monoclinic Ga2O3, (H_{i} + Ca_{Ga}) complex, lowest-energy configuration for each charge state by HSE06 (remark: not checked against measurements) -> formation energy change ΔE_form of the defect in charge state 0 for a -1.5% hydrostatic change in cell volume 227 meV, formation energy change ΔE_form of the defect in charge state 0 for a +1.5% hydrostatic change in cell volume -224 meV, ΔE_form (-2% biaxial strain, (001) plane, q = 0) 520 meV, ΔE_form (+2% biaxial strain, (001) plane, q = 0) -507 meV, change in defect formation energy at -1% strain under uniaxial stress along [100], charge state 0 82 meV, change in defect formation energy at +1% strain under uniaxial stress along [100], charge state 0 -79 meV
ferroelectric orthorhombic HfO2, (Si_{Hf} + Al_{Hf}) complex, lowest-energy configuration for each charge state by HSE06 (remark: not checked against measurements) -> change in charged-state formation energy at EF = VBM, q = -3, hydrostatic ΔV/V = -1.5% 178 meV, change in charged-state formation energy at EF = VBM, q = -3, hydrostatic ΔV/V = +1.5% -197 meV, ΔE_form (-2% biaxial strain, (001) plane, q = -3, EF at VBM) 347 meV, ΔE_form (+2% biaxial strain, (001) plane, q = -3, EF at VBM) -676 meV, formation energy change ΔE_form at the VBM for defect charge -3 (uniaxial stress ∥ [100], -1% strain) 6 meV, formation energy change ΔE_form at the VBM for defect charge -3 (uniaxial stress ∥ [100], +1% strain) -36 meV
α-Al2O3 (R-3c, rhombohedral), Pt_{Al}, lowest-energy configuration for each charge state by HSE06 (remark: the supercell may bias an open shell's anisotropy; not checked against measurements) -> change in charged-state formation energy at EF = VBM, q = -1, hydrostatic ΔV/V = -1.5% 305 meV, change in charged-state formation energy at EF = VBM, q = -1, hydrostatic ΔV/V = +1.5% -296 meV, ΔE_form (-2% biaxial strain, (001) plane, q = -1, EF at VBM) 597 meV, ΔE_form (+2% biaxial strain, (001) plane, q = -1, EF at VBM) -815 meV, change in defect formation energy at -1% strain under uniaxial stress along [100] for charge state -1, most favorable orientation, Fermi level at the VBM 103 meV, change in defect formation energy at +1% strain under uniaxial stress along [100] for charge state -1, most favorable orientation, Fermi level at the VBM -145 meV
cubic Y2O3 (Ia-3, cubic), (Ge_{Y} + Ca_{Y}) complex, lowest-energy configuration for each charge state by HSE06 (remark: the supercell may bias an open shell's anisotropy; not checked against measurements) -> change in charged-state formation energy at EF = VBM, q = +2, hydrostatic ΔV/V = -1.5% -36 meV, change in charged-state formation energy at EF = VBM, q = +2, hydrostatic ΔV/V = +1.5% 20 meV, change in defect formation energy at -2% biaxial strain in the (001) plane, most favorable orientation, charge state +2, Fermi level at the VBM -175 meV, change in defect formation energy at +2% biaxial strain in the (001) plane, most favorable orientation, charge state +2, Fermi level at the VBM 27 meV, change in defect formation energy at -1% strain under uniaxial stress along [110] for charge state +2, most favorable orientation, Fermi level at the VBM -31 meV, change in defect formation energy at +1% strain under uniaxial stress along [110] for charge state +2, most favorable orientation, Fermi level at the VBM 3 meV
rutile GeO2, (Ga_{Ge} + Ga_{Ge}) complex, lowest-energy configuration for each charge state by HSE06 (remark: the supercell may bias an open shell's anisotropy; not checked against measurements) -> change in charged-state formation energy at EF = VBM, q = -1, hydrostatic ΔV/V = -1.5% 157 meV, change in charged-state formation energy at EF = VBM, q = -1, hydrostatic ΔV/V = +1.5% -153 meV, ΔE_form (-2% biaxial strain, (001) plane, q = -1, EF at VBM) 252 meV, ΔE_form (+2% biaxial strain, (001) plane, q = -1, EF at VBM) -195 meV, formation energy change ΔE_form at the VBM for defect charge -1 (uniaxial stress ∥ [100], -1% strain) 36 meV, formation energy change ΔE_form at the VBM for defect charge -1 (uniaxial stress ∥ [100], +1% strain) -26 meV
4H-SiC (P6_3mc, hexagonal), (Sc_{Si} + B_{Si}) complex, lowest-energy configuration for each charge state by HSE06 (remark: not checked against measurements) -> change in charged-state formation energy at EF = VBM, q = -1, hydrostatic ΔV/V = -1.5% 50 meV, change in charged-state formation energy at EF = VBM, q = -1, hydrostatic ΔV/V = +1.5% -54 meV, ΔE_form (-2% biaxial strain, (001) plane, q = -1, EF at VBM) 136 meV, ΔE_form (+2% biaxial strain, (001) plane, q = -1, EF at VBM) -389 meV, change in defect formation energy at -1% strain under uniaxial stress along [100] for charge state -1, most favorable orientation, Fermi level at the VBM -26 meV, change in defect formation energy at +1% strain under uniaxial stress along [100] for charge state -1, most favorable orientation, Fermi level at the VBM -98 meV
wurtzite ZnO, (Ga_{Zn} + Ag_{Zn}) complex, lowest-energy configuration for each charge state by HSE06 (remark: not checked against measurements) -> change in charged-state formation energy at EF = VBM, q = +1, hydrostatic ΔV/V = -1.5% 98 meV, change in charged-state formation energy at EF = VBM, q = +1, hydrostatic ΔV/V = +1.5% -96 meV, ΔE_form (+2% biaxial strain, (001) plane, q = +1, EF at VBM) -283 meV, change in defect formation energy at -1% strain under uniaxial stress along [100] for charge state +1, most favorable orientation, Fermi level at the VBM 39 meV, change in defect formation energy at +1% strain under uniaxial stress along [100] for charge state +1, most favorable orientation, Fermi level at the VBM -48 meV
monoclinic ZrO2 (P2_1/c, monoclinic), (Nb_{Zr} + Cl_{O}) complex, lowest-energy configuration for each charge state by HSE06 (remark: the supercell may bias an open shell's anisotropy; not checked against measurements) -> formation energy change ΔE_form of the defect in charge state 0 for a -1.5% hydrostatic change in cell volume 52 meV, formation energy change ΔE_form of the defect in charge state 0 for a +1.5% hydrostatic change in cell volume -80 meV, ΔE_form (-2% biaxial strain, (001) plane, q = 0) 502 meV, ΔE_form (+2% biaxial strain, (001) plane, q = 0) -435 meV, change in defect formation energy at -1% strain under uniaxial stress along [100], charge state 0 14 meV, change in defect formation energy at +1% strain under uniaxial stress along [100], charge state 0 -21 meV